compound, case, theory, remark, "vacancy binding energy, E_b, with a neighbouring Ti vacancy (positive if attractive) [eV]", migration barrier into a neighboring Ti vacancy [eV], vacancy-hop activation energy relative to Ti self-diffusion (migration barrier difference minus binding energy) [eV]
Ge_Ti in a-Ti47N33O20, average over sites, r2SCAN, not checked against measurements; a learned potential made the glass; some hops don't start from their lowest state; sites were chosen for an easy hop of the host's atom, 0.18, 0.56, -0.55
V on Ti's site in amorphous Ti38B25N37, mean over sites, r2SCAN, not checked against measurements; a learned potential made the glass; sites were chosen for an easy hop of the host's atom, -0.22, 1.11, 0.13